| Crystal | Symmetry | Method | ⟨d$_{NN}$⟩ (Na site, 6-fold coordination) [angstrom] |
|---|---|---|---|
| RbNaTl$_{2}$BrCl$_{3}$ | Pm | r2SCAN | 3.095 |